Calculated properties

1. beta-Si3N4 (P63/m): PBEsol calculated widest gap near the Fermi level 4.177 eV, calculated gap between filled and empty levels 4.177 eV [measured: Si3N4 (amorphous): band gap = 5.0 eV (approximate value)]
2. orthorhombic Cu2GeSe3(010), 11.9 Å film: PET-MAD-S 1.6 (machine-learned potential) surface energy 0.30 J/m²
3. YScNb2O8 (P2): PBEsol energy of formation -3.22 eV per atom
4. CoNiSi4(101) (P4/mmm), 6.2 Å film: PBE surface energy 1.25 J/m²
5. Ca3SnTe4 (Pm-3m): LDA calculated band gap 0.42 eV
6. Al4SbAs3 (P-42m), neutral As vacancy (site 1 of 2), under +1.5% of biaxial strain in the (001) plane, 64-atom cell, from the pure elements: PET-OMat-S (machine-learned potential) defect formation energy 3.50 eV
7. ordered Si0.125Ge0.875 (R3m), neutral V_Ge (site 1 of 3), under +1.6% of biaxial strain in the (111) plane, 32-atom cell, Si-rich: SevenNet-l3i5 (machine-learned potential) defect formation energy 1.74 eV
8. Nb2O3Se (P3m1), under -3% of biaxial strain in the (0001) plane (on the ordered crystal's own axes): PBE (remark: doubtful) density of states within about 0.4 eV of the Fermi level 0.764 states/eV per atom